{"compound": "Sb₃O₄Cl", "space_group": "P2/c, no. 13", "system": "electrons in the conduction band", "method": "r2SCAN + SOC", "peak relaxation-time-normalized power factor at 300 K [×10¹⁰ W/(m K² s)]": 8.4, "peak relaxation-time-normalized power factor at 600 K [×10¹⁰ W/(m K² s)]": 22, "peak relaxation-time-normalized power factor at 900 K [×10¹⁰ W/(m K² s)]": 32}
{"compound": "Ba₄Cu₃SnO₉", "space_group": "Pm3̄n, no. 223", "method": "DFT (r2SCAN)", "remark": "without LO-TO splitting", "highest-frequency Γ mode without LO–TO splitting [cm-1]": 668}
{"compound": "half-Heusler TmPtSb", "system": "at 600 K", "method": "DFT (r2SCAN)", "median mean free path (MFP) of heat-conducting phonons [nm]": 15, "median vg (heat carriers) [km s⁻¹]": 1.8, "median relaxation time τ of the heat carriers [ps]": 7.6}
{"compound": "hexagonal tungsten trioxide", "space_group": "P6/mmm, no. 191", "method": "HSE06 + SOC", "900 K intrinsic carrier concentration [cm⁻³]": 7.4e+15}
{"compound": "PdSnSe₄", "space_group": "C2/m, no. 12", "system": "electrons in the conduction band", "method": "HSE06 + SOC", "thermoelectric power (TEP) at 300 K with doping of 1e+18 per cubic centimetre [μV K⁻¹]": -557, "thermoelectric power (TEP) at 300 K with doping of 1e+19 per cubic centimetre [μV K⁻¹]": -362, "thermoelectric power (TEP) at 300 K with doping of 1e+20 per cubic centimetre [μV K⁻¹]": -178, "thermoelectric power (TEP) at 300 K with doping of 1e+21 per cubic centimetre [μV K⁻¹]": -75}
{"compound": "ordered Mg₀.₅Zn₀.₅Se", "space_group": "P4̄m2, no. 115", "method": "r2SCAN+rVV10", "(s11 + s12) at T = 0 K [1/TPa]": 16.1, "elastic compliance S13 at 0 K [1/TPa]": -10.1, "elastic compliance S33 at 0 K [1/TPa]": 25.6}
{"compound": "Cr₃B₇O₁₃I boracite", "system": "at 300 K", "method": "r2SCAN+U", "phonon frequency at which cumulative κ_lat reaches 50% of the total [cm-1]": 73, "phonon frequency at which cumulative κ_lat reaches 90% of the total [cm-1]": 253}
{"compound": "Sr6ZnNb2O12", "space_group": "C2/m", "method": "DFT (r2SCAN)", "remark": "has imaginary modes", "most negative phonon frequency [cm-1]": -68, "ω_max [cm-1]": 851}